{"compound": "hydroxylated monoclinic HfO2(-111), with 2.3 terminal OH and 2.3 bridging OH per nm²", "system": "C atom (bonded to 3 H and In; one of 2 alike) of intact adsorbed InMe3, coverage 0.76 per nm²", "method": "PBEsol ΔSCF on r2SCAN+rVV10 geometries", "remark": "not checked against measurements", "C 1s CLS (ref.: C bonded to 3 H and In in InMe3 gas) [eV]": -0.68}
{"compound": "O(2×2)/Ru(0001) surface with hcp-site O at 1/4 ML coverage", "system": "C atom (in C9H9O3Ru; bonded to O and Ru) of the adsorbed product of the step Ru(dmbd)(CO)3 → C9H9O3Ru* + H* (Ru(dmbd)(CO)3 dissociates at a C-H bond of one of the diene's methyls; dmbd = 2,3-dimethylbutadiene), θ = 0.99 nm⁻²", "method": "PBEsol ΔSCF on r2SCAN+rVV10 geometries", "remark": "not checked against measurements; the product may have lower forms", "C 1s core-level shift (CLS), vacuum-referenced by adding the adsorbate-free surface's work function, from the C with bonded neighbors O and Ru in gaseous Ru(dmbd)(CO)₃ [eV]": -0.94}
{"compound": "β-Si₃N₄(0001) surface with 6.0 NH₂ and 6.0 NH groups per nm²", "system": "C atom (in C8H8O2Ru; bonded to H, 2 C and Ru; C-C 1.43 to 1.51 Å, C-Ru 2.23 Å; one of 2 alike) of the adsorbed product of the step Ru(chd)(CO)3 → Ru(chd)(CO)2* + CO (chd = 1,3-cyclohexadiene), θ = 0.67 nm⁻²", "method": "HSE06 ΔSCF on r2SCAN+rVV10 geometries", "remark": "not checked against measurements; the product may have lower forms", "core-level C 1s binding-energy shift (relative to C bonded to H, 2 C and Ru in gaseous Ru(chd)(CO)3, 1.43, 1.51 and 2.22 Å from its heavy neighbours) [eV]": -2.15}
{"compound": "clean monoclinic ZrO₂(1̄11) slab", "system": "C atom (in C2H6N; bonded to 3 H and N; 1.3 Å above the adsorbate-free surface's top heavy atom) of the adsorbed product of the step SiMe3(NMe2) → SiMe3* + NMe2*, θ = 0.75 nm⁻²", "method": "PBEsol ΔSCF on r2SCAN+rVV10 geometries", "remark": "not checked against measurements; the product may have lower forms", "shift in carbon 1s binding energy from its value for C bonded to 3 H and one N in N,N-dimethyltrimethylsilylamine vapour [eV]": -0.49}
{"compound": "bare Cu(100) surface", "system": "C atom (in C2H6N; bonded to 3 H and N; one of 2 alike) of the adsorbed product of the step SiMe3(NMe2) → SiMe3* + NMe2*, θ = 0.99 nm⁻²", "method": "r2SCAN ΔSCF on r2SCAN+rVV10 geometries", "remark": "not checked against measurements; the product may have lower forms", "C 1s BE shift from C attached to 3 H and one N in TMSDMA vapor, after addition of the adsorbate-free substrate's work function [eV]": -1.57, "initial-state C 1s CLS (ref.: C bonded to 3 H and N in gas-phase DMATMS, work function Φ of the adsorbate-free surface added) [eV]": 0.88, "C 1s XPS shift, final-state part (ref. C bonded to 3 H and 1 N in SiMe3(NMe2) gas, Φ of adsorbate-free surface added) [eV]": -2.45}
{"compound": "4H-SiC", "space_group": "P63mc", "system": "vacancy of C next to interstitial H, 4H polytype, charge +1, on the C site with 4 Si at 1.89 Å, atom: C with 4 Si at 1.88 to 1.91 Å, 3.0 Å from the defect", "method": "r2SCAN ΔSCF", "remark": "such values missed their lab check", "C 1s binding energy shift with respect to the corresponding site in the pristine bulk [eV]": 0.68, "C 1s core-level shift with respect to the site-averaged pristine bulk value [eV]": 0.66, "initial-state C 1s binding-energy shift with respect to the corresponding site in the pristine crystal [eV]": 0.82, "final-state contribution to the C 1s core-level shift relative to the same site in the perfect crystal [eV]": -0.14}
{"compound": "hydroxylated α-Al2O3(0001), with 15.3 bridging OH per nm²", "system": "C atom (in C4H12NSi; bonded to N and 3 C) of the adsorbed product of the step O-H* + SiH2(NHtBu)2 → O-SiH2(NHtBu)* + tBuNH2, coverage 0.73 per nm²", "method": "PBEsol ΔSCF on r2SCAN+rVV10 geometries", "remark": "not checked against measurements; the product may have lower forms", "core-level C 1s binding-energy shift (relative to C bonded to N and 3 C in gaseous SiH2(NHtBu)2) [eV]": -0.73}
{"compound": "bare TiN(100)", "system": "C atom (bonded to H and 2 C; one of 4 alike) of intact adsorbed benzotriazole, coverage 0.86 per nm²", "method": "PBEsol ΔSCF on r2SCAN+rVV10 geometries", "remark": "not checked against measurements", "core-level C 1s binding-energy shift (relative to C bonded to H and 2 C in gaseous benzotriazole, 1.38 and 1.40 Å from its heavy neighbours, after adding the adsorbate-free surface's work function) [eV]": -3.14}
{"compound": "diamond (C)", "system": "Sb at a substitutional site, charge +1, atom: C with 4 C at 1.51 to 1.57 Å, 2.6 Å from the defect", "method": "PBEsol ΔSCF on r2SCAN geometries", "remark": "such values missed their lab check", "C 1s XPS chemical shift relative to the defect-free host [eV]": 1.01}
{"compound": "bare MgO(100) surface", "system": "C atom (bonded to 3 H and N; one of 2 alike) of intact adsorbed SiMe3(NMe2), θ = 0.71 nm⁻²", "method": "HSE06 ΔSCF on r2SCAN+rVV10 geometries", "remark": "not checked against measurements", "shift in carbon 1s binding energy from its value for C bonded to 3 H and one N in N,N-dimethyltrimethylsilylamine vapour [eV]": -0.57}
{"compound": "bare Ir(111)", "system": "C atom (bonded to 3 H and C; C-C 1.53 Å) of intact adsorbed Ru(EtCp)2, coverage 0.98 per nm²", "method": "RPBE ΔSCF on r2SCAN+rVV10 geometries", "remark": "not checked against measurements; partly dissociated, with a bond stretched by over 18%; at best metastable, as a reacted form is lower; the hole is probably overscreened in this small cell; a charge-transfer final state, so the main line may lie higher", "core-level C 1s binding-energy shift (relative to C bonded to 3 H and C in gaseous Ru(EtCp)2, after adding the adsorbate-free surface's work function) [eV]": 0.90}
{"compound": "α-cristobalite SiO₂(101) slab with single (Q3) silanols at a coverage of 4.9 nm⁻²", "system": "C atom (in a molecule with no bond to the surface; bonded to 3 H and C; one of 3 alike) of intact adsorbed (3-aminopropyl)triethoxysilane, θ = 0.61 nm⁻²", "method": "r2SCAN ΔSCF on r2SCAN+rVV10 geometries", "remark": "not checked against measurements", "core-level C 1s binding-energy shift (relative to C bonded to 3 H and C in gaseous APTES) [eV]": -0.07, "initial-state part of the C 1s shift (relative to C bonded to 3 H and C in gaseous APTES) [eV]": 0.62, "final-state (screening) part of the C 1s shift (relative to C bonded to 3 H and C in gaseous APTES) [eV]": -0.69}